Computed values

## VMo8Fe [R3m]
r2SCAN results
volume: 15.1 Å³ per atom